Simulation summary

* gaseous AlH2(PH3)⁺, singlet, cation of: dihydrido(phosphine)aluminium: ωB97X-D3(BJ) central atom–ligand distance d(Al–H) 1.555 Å, interatomic distance d(Al-P) 2.462 Å, θ(H–Al–H) 142 deg, bond angle ∠(H–Al–P) 109 deg
* the gas-phase protolysis AlH(CH3)2 + H2O2 → Al(CH3)2(OOH) + H2: ωB97X-D3(BJ) length of the first reactant's aluminum–hydrogen bond undergoing reaction 1.59 Å, first-reactant Mayer bond order for the Al–H bond that undergoes reaction 0.94, net charge on the Al atom in reactant 1 by Hirshfeld partitioning 0.55 e, length of the hydrogen–oxygen bond that reacts in the second reactant 0.97 Å, Mayer bond order of the second reactant's reacting hydrogen–oxygen bond 0.98
* gaseous AlHEt⁺, singlet, cation of: ethylhydridoaluminium: ωB97X-D3(BJ) central atom–ligand distance d(Al–H) 1.554 Å, central atom–ligand distance d(Al–C) 1.912 Å, bond angle ∠(C–Al–H) 178 deg
* gaseous AlHI⁺, singlet, cation of: hydridoiodoaluminium: ωB97X-D3(BJ) interatomic distance d(Al-H) 1.546 Å, interatomic distance d(Al-I) 2.332 Å, bond angle ∠(H–Al–I) 179 deg